DFT results

[transition-state theory on r2SCAN+rVV10 (no better than guessing on published processes)] bare Ru(0001) versus amorphous Si3N4 with 4.3 NH2 and 4.3 NH per nm², initial uptake of bis(ethylcyclopentadienyl)ruthenium after the inhibitor hexafluoroacetylacetone (enol) (100 Pa; a full layer wherever it stays), precursor at 10 Pa (remark: this method missed its lab check on sticking probabilities; first steps on ideal surfaces, not a film's selectivity; one patch of a glass that a learned potential made; the slab has a lower form; this approach missed its lab check on selectivity; uptake on Ru(0001) is rough): log10 of the uptake rate on Ru(0001) over that on Si3N4 (150 °C) = 34.7, log10 of the uptake rate on Ru(0001) over that on Si3N4 (250 °C) = 27.0, log10 of the uptake rate on Ru(0001) over that on Si3N4 (350 °C) = 21.9